Compound  Space group  Case  Functional  Remark  Surface energy [J/m^2]
Y3C2  P-3m1  (11-20) surface, 3.6 Å film  r2SCAN  -  1.3
AgHg2InS4  Cm  (010)-oriented surface, 6.2 Å thick film  r²SCAN+D3(BJ)+SOC  doubtful: it includes the strain energy of another functional's geometry  0.4
LaIrNi2  R3m  (11-20)-oriented surface, 8.4 Å thick film  HISS+SOC  doubtful: it includes the strain energy of another functional's geometry  1.7
MgPb3S4  R-3m  (11-20) surface, 4.0 Å film  PBEsol  -  0.3
Li2BaSrSb2  P-3m1  (11-20)-oriented surface, 7.2 Å thick film  r²SCAN+D3(BJ)-ATM  -  0.8
AgCuAl2S4  I-42m  (100)-oriented surface, 10.6 Å thick film  HSE06  doubtful: it includes the strain energy of another functional's geometry  1.2
YbCoO3  Pnma  (001) surface, 10.0 Å film  PBEsol  -  1.8
La2WN4  Fddd  (010)-oriented surface, 10.6 Å thick film  r²SCAN+SOC  doubtful: it includes the strain energy of another functional's geometry  1.3
TaSn  P2_13  (001)-oriented surface, 13.5 Å thick film  PBEsol  -  1.6
TaNiSi  R-3m  (11-20)-oriented surface, 3.9 Å thick film  HSE06  doubtful: it includes the strain energy of another functional's geometry  2.1
Ti3Ir2NiInAl2  Amm2  (010)-oriented surface, 18.7 Å thick film  r²SCAN+rVV10  -  3.0
ZrFe4Si2  P42/mnm  (001) surface, 5.5 Å film  HSE06  doubtful: it includes the strain energy of another functional's geometry  2.0
PdCu3  P63/mmc  (10-10) surface, 9.0 Å film  MEAM (force field)  -  1.5
Au3Cu3Ga  P6_3/m  (0001)-oriented surface, 6.7 Å thick film  r2SCAN  -  1.0
CrIr2Rh  I4/mmm  (100)-oriented surface, 5.7 Å thick film  PET-OMat-S (machine-learned potential)  -  2.9
Y2SnC  P6_3/mmc  (10-10)-oriented surface, 15.5 Å thick film  vdW-DF3-opt1  doubtful: it includes the strain energy of another functional's geometry  1.5
ScGaAl2O6  P-3m1  (10-10)-oriented surface, 5.4 Å thick film  MACE-MPA-0 (machine-learned potential)  -  0.9
RbNa2TaSe4  I-42m  (100) surface, 15.1 Å film  BEEF-vdW  doubtful: it includes the strain energy of another functional's geometry  0.2
YHfSb  P4/nmm  (100) surface, 8.5 Å film  PET-OMat-S (machine-learned potential)  -  1.2
LaYPt2  Amm2  (110)-oriented surface, 10.2 Å thick film  r2SCAN  -  1.0
rubidium hexafluororuthenate(V) (RbRuF6)  R-3m  (11-20)-oriented surface, 3.9 Å thick film  PBEsol  -  0.1
Pd8InGa2  Immm  (001) surface, 6.1 Å film  HSE06  doubtful: it includes the strain energy of another functional's geometry  1.4
Rb2NiSb2  Cmcm  (100) surface, 7.3 Å film  HSE06  doubtful: it includes the strain energy of another functional's geometry  0.1
HgZn3S3Te  P3m1  (11-20)-oriented surface, 4.0 Å thick film  PBEsol  -  0.2
HfTaB4  P6/mmm  (11-20)-oriented surface, 4.7 Å thick film  PBEsol  -  3.4
V5Ge  Cmmm  (010)-oriented surface, 12.2 Å thick film  HSEsol+SOC  doubtful: it includes the strain energy of another functional's geometry  3.5
Sc4InBiN2  P-6m2  (11-20)-oriented surface, 6.6 Å thick film  r2SCAN  -  1.2
Y3CuAl3Si2  P-62m  (10-10)-oriented surface, 17.8 Å thick film  HISS  doubtful: it includes the strain energy of another functional's geometry  1.3
CaRhSi  P4/nmm  (100)-oriented surface, 6.1 Å thick film  HSE06  doubtful: it includes the strain energy of another functional's geometry  1.2
V4MoMn5  P4/mmm  (101)-oriented surface, 11.2 Å thick film  PET-OMat-S (machine-learned potential)  -  3.1
LaCuAlSi2  I-4m2  (100)-oriented surface, 8.1 Å thick film  PET-OMat-S (machine-learned potential)  -  1.0
CaPtAuAl2  P4/nmm  (100)-oriented surface, 6.4 Å thick film  HSE06  doubtful: it includes the strain energy of another functional's geometry  1.1